Calculations on interstitial B near the interface of HfO2/SiO2 on Si(001) (model 2) (0.0 Å into the amorphous SiO2 from interface 3, the second interface of SiO2 with HfO2, bonded to 2 O at charge +3, bonded to 2 Hf + 1 O at charge -1) with r²SCAN (remark: one site in one model; one charge is only metastable; a lower electronic state wasn't relaxed; includes a wider rearrangement of the stack; the defect moves or rebonds away from this site; not converged with the cell's size; its depth differs with its charge; the same calculation in HSE06 missed its lab check) yield a thermodynamic charge-state transition energy (+1/-1) from the top of the silicon valence band of 2.19 eV. With r²SCAN, we obtain for an N vacancy near the interface of Si3N4 on Si(111) (5.4 Å into the amorphous Si3N4 from interface 1, at a site bonded to 3 Si) (remark: one site in one model; the defect moves or rebonds away from this site; the same calculation in HSE06 missed its lab check) a thermodynamic charge-state transition energy (+1/-1) from the top of the silicon valence band of 0.30 eV. With r²SCAN, we obtain for a Si dangling bond (backed by three Si, a centre of the Pb family) with added S near the interface of model 3 of the SiO2/Si(001) interface (0.9 Å on the silicon side of interface no. 1) (remark: one site in one model; a lower structure may be missing; the passivant also bonds to other atoms; its rebonding leaves an atom further out short of a bond; the same calculation in HSE06 missed its lab check) a thermodynamic charge-state transition energy (+1/0) from the top of the silicon valence band of 0.03 eV. With HSE06, we obtain for V_O near the interfaces of a Hf0.5Zr0.5O2/SiO2 bilayer on Si(001) (0.6 Å into the amorphous SiO2 from interface 2, the first interface of SiO2 with Hf0.5Zr0.5O2, at a site bonded to 2 Si) (remark: one site in one model; one charge is only metastable; not converged with the cell's size; this method missed its lab check) a thermodynamic charge-state transition energy (+2/0) from the top of the silicon valence band of -0.36 eV, a depth of the (+2/0) transition level below the Si conduction band edge of 1.48 eV, a (+2/0) charge transition level above the VBM of amorphous SiO2 of 3.16 eV, a separation between the amorphous SiO2 conduction-band edge and the +2/0 trap level, E_C − E_t of 4.31 eV, a (+2/0) charge transition level above the VBM of amorphous Hf0.5Zr0.5O2 of 2.75 eV and a separation between the amorphous Hf0.5Zr0.5O2 conduction-band edge and the +2/0 trap level, E_C − E_t of 2.56 eV. Calculations on a V_Si(H)_3 complex in the near-interface region of Si4O5N2 on Si(001) (1.0 Å on the silicon side of interface no. 1) with HSE06 (remark: one site in one model; this method missed its lab check) yield a thermodynamic charge-state transition energy (+1/0) from the top of the silicon valence band of 0.59 eV and a thermodynamic charge-state transition energy (0/-1) from the top of the silicon valence band of 1.01 eV. With TASK, we obtain for P_Si + H near the Al2O3/Si(001) interface (3.2 Å deep in Si, interface 1, top Al2O3/Si(001) interface) (remark: one site in one model; one charge is only metastable; the passivant doesn't stay bonded at the defect; the same calculation in HSE06 missed its lab check) a thermodynamic charge-state transition energy (+2/+1) from the top of the silicon valence band of -0.06 eV, a thermodynamic charge-state transition energy (+2/0) from the top of the silicon valence band of -0.10 eV and a thermodynamic charge-state transition energy (+1/0) from the top of the silicon valence band of -0.14 eV. Calculations on a V_Si(H)_2 complex in the near-interface region of Si2N2O on Si(001) (3.5 Å on the silicon side of interface no. 1) with HISS (remark: one site in one model; includes a wider rearrangement of the stack; an unsure charge correction; a broken-symmetry spin state; the same calculation in HSE06 missed its lab check) yield a thermodynamic charge-state transition energy (+1/0) from the top of the silicon valence band of 1.22 eV. Calculations on the Hf_Si point defect near the HfO2/Si(001) interface (interface 2: lower (001) Si face in contact with HfO2, site 0.4 Å inside a-HfO2, coordinated by 2 O + 2 Si) with HISS (remark: one site in one model; includes a wider rearrangement of the stack; not converged with the cell's size; the same calculation in HSE06 missed its lab check) yield a thermodynamic charge-state transition energy (+2/+1) from the top of the silicon valence band of 0.01 eV.